DFT-r2SCAN predicts that Hf2MgO5 (Cmcm, no. 63) (remark: doubtful) has a direction-averaged hole mass m_h (harmonic mean) of 1.050 m0.

DFT-PBEsol gives the (11-20) surface of TaP (tantalum phosphide) (P-6m2, no. 187) (16.4 Å film) a γ_surf of 2.9 J m⁻².

PET-OMat-S (machine-learned potential) predicts that Ti3Mo2WSe12 (P-62m) (remark: doubtful: it includes the strain energy of another functional's geometry) has a mixing energy relative to TiMoSe4 and TiWSe4 in the P-6m2 structure of 0.255 meV atom⁻¹.

PBE+D3(BJ) gives a freestanding sheet of FeS (iron(II) sulfide) (P4/nmm, no. 129) (1 layer) a nearest-neighbor distance averaged over all atoms of 2.163 Å, a thickness d from the bottommost to the topmost atom of 2.453 Å and a length of lattice vector a of 3.563 Å.

DFT-PBE gives the (10-10) surface of HgTe (mercury telluride) (P3_221, no. 154) (6.9 Å film) an E_vac − E_CBM of 4.1 eV. When HgTe (F-43m) is measured, the electron affinity is 5.5 eV.

DFT-PBEsol predicts that Pt6NiPdSi8 (Cm) has an average distance from Ni to its 10 nearest neighbors of 2.589 Å and an average distance from Pd to its 10 nearest neighbors of 2.641 Å.

DFT-r2SCAN predicts that a N_{O} center in CsO2 (cesium superoxide) (I4/mmm, no. 139) (under -2% of biaxial strain in the (001) plane, 1 in 16) has a near-Fermi-level density of states (DOS, window half-width ≈ 0.4 eV) of 1.295 states/eV per atom.

PET-OMat-S (machine-learned potential) predicts that ordered Sc0.5In0.5N (R-3m, no. 166) has an E_f of -0.8 eV atom⁻¹.

SevenNet-0 (machine-learned potential) gives a neutral V_{Hf} center in HfAl3 (hafnium trialuminide) (C2/m, no. 12) (32-atom cell, Al-rich) a defect formation enthalpy ΔH_f of 0.6 eV.

DFT (LDA) gives a (10-10) film of FeSe (about 10 Å thick, with Te for the outermost Se) a near-Fermi-level density of states (DOS, window half-width ≈ 0.2 eV) of 1.223 states/eV per atom, a spin polarization around the Fermi energy of -43.32 % and a largest local spin magnetic moment μ_spin of 2.035 μB.

r2SCAN+rVV10 gives the (010) surface of ZrTiN2O (Cc) (10.8 Å film) (remark: doubtful: it includes the strain energy of another functional's geometry) a γ_surf of 1.7 J m⁻².

DFT-PBE gives ordered AlTa0.5Nb0.5O4 (P2, no. 3) a V/N of 10 Å^3/atom.

PBE+D3(BJ) predicts that Sn3ZnO4 (Amm2) (remark: without LO-TO splitting) has an ω_max(Γ) of 498 cm^-1.

DFT (LDA) gives ordered GaSb0.5As0.25P0.25 (P-42m, no. 111) a V/N of 24 Å^3/atom.

WC predicts that C2NbTi (P4/mmm, no. 123) (remark: doubtful) has a near-Fermi-level density of states (DOS, window half-width ≈ 0.4 eV) of 0.319 states/eV per atom and a mixing energy relative to TiC and NbC in the Fm-3m structure of -23.89 meV atom⁻¹.

optB88-vdW gives the (010) surface of Nb2AsP (Imm2) (6.8 Å film) (remark: doubtful: it includes the strain energy of another functional's geometry) a γ_surf of 2.5 J m⁻².

PBE+D3(BJ) predicts that a neutral Se_{i} center in ZrSe3 (zirconium triselenide) (P2_1/m, no. 11) (32-atom cell) has a largest host-atom relaxation distance of 0.886 Å.

PBE+D3(BJ) predicts that a Sn_{Ga} center (site 3 of 4) in ordered GaSe0.75S0.25 (P3m1, no. 156) (1 in 16) (remark: doubtful) has a total magnetic moment per cell of 0.221 μB and a largest local spin magnetic moment μ_spin of 0.015 μB.

DFT (LDA) predicts that a Sn_{Sb} center in AsGa3PSb (P3m1, no. 156) (1 in 4) (remark: doubtful) has a total magnetic moment per cell of 0.000 μB and a largest local spin magnetic moment μ_spin of 0.000 μB.

GFN1-xTB (tight binding) gives ordered Sn0.375Ge0.625 (P-43m, no. 215) a polycrystalline shear wave velocity of 2.069 km/s and a Θ_D (elastic) of 230.3 K.

DFT-PBEsol predicts that AgAlTe2 (silver aluminum telluride) (P3m1, no. 156) has a near-Fermi-level density of states (DOS, window half-width ≈ 0.2 eV) of 0.194 states/eV per atom and an average electron speed at the Fermi level of 2.913 10⁵ m/s.

DFT-PBEsol gives C3Ge2Si5 (Imm2, no. 44) an E_f of 0.2 eV atom⁻¹.

DFT-PBEsol predicts that the (110) surface of β-HgS (F-43m) (10.4 Å film) has a nearest-neighbor distance averaged over all atoms of 2.499 Å, a film thickness t from the outermost nuclear positions of 8.651 Å and a closest atom–atom distance of 2.468 Å.

DFT (LDA) predicts that tetragonal PbTiO3 (P4mm) has a calculated E_g of 1.5 eV.